DFT results

Q: What does HISS give for a substitutional Pt impurity at the Ir site in monoclinic IrAg₂Zn₅ (C2/m) (1 out of 4)?
A: The density of states within about 0.4 eV of the Fermi level is 0.228 states/eV per atom.

Task: estimate the HSE06 hybrid DFT result for the (11-20) surface of HfTiPd4Al2 (P-6m2) (10.6 Å film).
Answer: calculated band gap 0.00 eV

Task: estimate the r2SCAN meta-GGA result for the monoclinic LaMoO₄ (010) surface (C2/c) (t_film = 11.4 Å).
Answer: largest spin moment on one atom 1.149 μB

Q: What does r2SCAN meta-GGA give for the hexagonal TiFeP (101̄0) surface (P6̄2m) (t_film = 20.4 Å) (remark: doubtful)?
A: The magnetic moment is 0.37 μB per atom.

Q: What does r2SCAN meta-GGA give for a neutral missing Mg atom in orthorhombic MgVGaO₄ (Imma) (28 atoms per supercell)?
A: The mean outward shift of the defect site's first shell of neighbours is 0.126 Å and the largest shift of a host atom is 0.155 Å.

Task: estimate the r2SCAN+SOC result for neutral C in an interstitial position in tetragonal Sr₂MgIn₇ (P4̄m2) (30-atom cell, chemical potentials of the pure elements) (remark: doubtful: it includes the strain energy of another functional's geometry).
Answer: formation energy 3.29 eV

Task: estimate the DFT (PBEsol) result for a substitutional Ag impurity at the Ni site (next to 4 Mn, 4 Ni and 4 Pt) in tetragonal Mn₃Co₂Pt₃Ni₄ (P4mm) (dopant: Ag, 12.5%).
Answer: density of states within about 0.4 eV of the Fermi level 1.171 states/eV per atom, spin polarisation near the Fermi level 11.75 %, net spin moment of the cell 28.09 μB and largest spin moment on one atom 3.493 μB

Task: estimate the HSE06 hybrid DFT result for a neutral Zn vacancy (11-fold site) in Au6Zn8Sn (R-3) (30-atom cell).
Answer: density of states within about 0.4 eV of the Fermi level 0.262 states/eV per atom

Q: What does r2SCAN meta-GGA give for the cubic PdCu₂Al (110) surface (F4̄3m) (t_film = 8.3 Å)?
A: The mean distance to the nearest neighbour is 2.521 Å, the distance between the film's outermost nuclei is 6.286 Å and the shortest distance between two atoms is 2.499 Å.

Task: estimate the HSE06 hybrid DFT result for a substitutional K impurity at the Ba site in monoclinic BaMgSnAs₂ (Cc) (1 out of 6).
Answer: density of states within about 0.4 eV of the Fermi level 0.109 states/eV per atom

Task: estimate the r2SCAN meta-GGA result for a substitutional Te impurity at the Se site (site 1 of 2) in rhombohedral Y₈C₃NSe₄ (R3̄m) (1 out of 8).
Answer: density of states within about 0.4 eV of the Fermi level 0.172 states/eV per atom

Q: What does PBEsol+DMFT give for the (001) surface of CrIr3 (Pmmn) (9.3 Å film)?
A: The largest lasting moment of a d shell in the paramagnet is 1.129 μB, the largest instantaneous moment of a d shell is 2.353 μB and the mass enhancement of the quasiparticles is 1.341.

Q: What does HSE06 hybrid DFT give for HfTa3C2 (P-3m1)?
A: The elastic constant C33 is 489.2 GPa, the elastic constant C44 is 132.8 GPa and the Poisson's ratio (Hill average) is 0.220.

Task: estimate the PET-OMAD-S (machine-learned potential) result for a neutral Bi-on-As antisite in Sc4AsSb2Bi (P2/m) (32-atom cell, from the pure elements).
Answer: formation energy 1.18 eV

Q: What does HSE06 hybrid DFT give for a neutral missing Ge atom in hexagonal Mn₆Ge₂P (P6̄2m) (27-atom cell, chemical potentials of the pure elements) (remark: doubtful: it includes the strain energy of another functional's geometry)?
A: The formation energy is 1.09 eV.

Q: What does r2SCAN+D3(BJ) give for S substituting for O (site 1 of 2) in MgAl2TiO6 (R3) (1 in 24) (remark: doubtful: the cell isn't fully relaxed)?
A: The substitution energy is 5.48 eV.

Q: What does Stillinger-Weber (force field) give for Hg2Zn2S3Te (P3m1)?
A: The elastic constant C44 is 22.02 GPa, the Poisson's ratio (Hill average) is 0.365, the longitudinal speed of sound in a polycrystal is 4.286 km/s, the transverse speed of sound in a polycrystal is 1.976 km/s and the elastic Debye temperature is 229.2 K.

Task: estimate the r2SCAN meta-GGA result for the (10-10) surface of Mg6Ir2Rh (P-3m1) (7.8 Å film).
Answer: mean distance to the nearest neighbour 2.584 Å, distance between the film's outermost nuclei 6.332 Å and shortest distance between two atoms 2.544 Å

Task: estimate the HSE06 hybrid DFT result for the monoclinic BaCuCrTe₃ (010) surface (P2₁/m) (t_film = 6.3 Å) (remark: doubtful: the k-points may have missed a band edge, or a crossing of bands).
Answer: calculated band gap 0.26 eV

Task: estimate the r2SCAN+rVV10 result for the cubic CsBH₄ (001) surface (F4̄3m) (t_film = 14.4 Å).
Answer: surface energy 0.15 J/m²

Q: What does PET-OMat-S (machine-learned potential) give for MnPdNi6 (P-6m2)?
A: The formation energy is -0.02 eV per atom.

Task: estimate the DFT (PBEsol) result for a neutral missing Zr atom in tetragonal ZrCr₂Al₄ (I4/mmm) (28 atoms per supercell) (remark: doubtful: the cells may differ in a second way, such as a distortion that only some of them made, so their differences needn't come from the stated change).
Answer: density of states within about 0.4 eV of the Fermi level 0.721 states/eV per atom

Q: What does rMS-RPBEl give for the (110) surface of Fe2PtAu (P4/mmm) (7.6 Å film)?
A: The work function is 4.78 eV.

Task: estimate the r2SCAN+D3(BJ)-ATM result for neutral B in an interstitial position in monoclinic Pt₂Cu₃ (C2/m) (Pt-rich environment, 30 atoms per supercell).
Answer: formation energy 0.65 eV